DFT results

DFT-r2SCAN run on CaSi₂B₂O₈(100) (Pnma, no. 62), O termination above 2 B, 2 O and 2 O finished: energy separation of unfilled surface states below the conduction-band bottom = 0.40 eV, isotropic surface stress f (tensile positive) = 0.6 N/m
DD-RSH-CAM run on SrCa₃Hf₄O₁₂ (Pm, no. 6), Sr vacancy (remark: further charges may be stable) finished: trap level Et − Ev (2−/−) = 2.24 eV, trap depth Ec − Et (2−/−) = 5.27 eV
DFT-r2SCAN run on Sn₀.₇₅Mg₂.₂₅N₂ (Ia-3, no. 206), random alloy (remark: The cell didn't keep the structure that is given, since its atoms moved up to 1.9 Å from their sites and it was strained by 6%, so its values are those of a distorted form) finished: atomic volume = 14.0 Å³ per atom
DFT-HSE06 run on gallium nitride, F at an interstitial site neighboring C on the Ga site (remark: C_Ga–F_i can rearrange into a lower defect) finished: trap level Et − Ev (0/+) = 0.89 eV, trap depth Ec − Et (0/+) = 2.31 eV